## amorphous InGaZnO$_{4}$, In atom (bonded to 6 O; 2.71 Å from the defect) at interstitial H (charge +1; as a hydroxyl; nearest metals In at 2.5 Å, In at 2.7 Å, In at 2.7 Å, Ga at 2.7 Å and Ga at 2.8 Å)
r2SCAN results
remark: such values missed their lab check, which had only other elements; a learned potential made the glass
indium-115 quadrupolar coupling C_Q: 103 MHz
quadrupole asymmetry parameter η: 0.86

## methylated amorphous SiO$_{2}$ with 2.8 Si-CH$_{3}$/nm² and 1.4 OH/nm² (model of SiOCH), AsH3 adsorbed, cell footprint 1.45 nm²
transition-state theory on HSE06-D3(BJ)//r²SCAN+rVV10 results
remark: not checked against measurements; one patch of a glass that a learned potential made; the slab may have a lower form
k$_{B}$ T² d ln k$_{des}$/dT for molecular desorption at 250 °C: 0.38 eV
log10 of the first-order rate constant for molecular desorption in s⁻¹ at 150 °C: 9.8
log10 of the first-order rate constant for molecular desorption in s⁻¹ at 250 °C: 10.7
log10 of the first-order rate constant for molecular desorption in s⁻¹ at 350 °C: 11.2
log10 of the first-order rate constant for molecular desorption in s⁻¹ at 450 °C: 11.6